Computed values

When orthorhombic CsS$_4$Ta$_2$Te$_2$W (Amm2) is calculated with r2SCAN meta-GGA, the volume is 27.9 Å^3/atom.

When hexagonal IrRe (P$\bar{6}$m2) is calculated with r2SCAN meta-GGA, the volume is 14.3 Å^3/atom.

When orthorhombic CdCs$_2$HfS$_4$ (Fddd) is calculated with r2SCAN+rVV10, the volume is 33.0 Å^3/atom.

When triclinic C$_4$LiNa$_3$O$_8$ (P1) is calculated with r2SCAN+rVV10, the volume is 10.8 Å^3/atom.

When Rb2CdZnH2Te2 (Pmc21) is calculated with r2SCAN+rVV10, the volume is 28.0 Å^3/atom.

We ran r2SCAN meta-GGA on tetragonal Ba$_7$O$_{32}$Ru$_8$ (P$\bar{4}$) and found that its volume is 17.0 Å^3/atom.

When orthorhombic Be$_5$N$_4$Ti (Pbcm) is calculated with r2SCAN meta-GGA, the volume is 7.2 Å^3/atom.

We ran r2SCAN meta-GGA on tetragonal GaRh$_2$W$_7$ (P4/mmm) and found that its volume is 15.3 Å^3/atom.

We ran r2SCAN meta-GGA on monoclinic CdGeO$_8$S$_2$ (C2/m) and found that its volume is 13.4 Å^3/atom.

When monoclinic CsF$_6$In$_2$K (Pc) is calculated with r2SCAN meta-GGA, the volume is 19.8 Å^3/atom.

We ran HSE06 hybrid DFT on AuGaTe2 (Pmc21) and found that its volume is 30.1 Å^3/atom.

We ran DFT (PBEsol) on hexagonal BNb$_3$Pb$_2$Ti$_3$ (P$\bar{6}$2m) and found that its volume is 17.6 Å^3/atom.

When rhombohedral C$_6$Nb$_7$Zn$_2$ (R$\bar{3}$m) is calculated with DFT (PBEsol), the volume is 12.5 Å^3/atom.

When orthorhombic Be$_3$Ni (Immm) is calculated with r2SCAN meta-GGA, the volume is 8.3 Å^3/atom.

When trigonal KLa$_3$PdPtTe$_3$ (P$\bar{3}$m1) is calculated with r2SCAN+rVV10, the volume is 32.0 Å^3/atom.

We ran HSE06 hybrid DFT on tetragonal MgO$_2$Rb$_2$ (P4$_2$/mbc) and found that its volume is 26.8 Å^3/atom.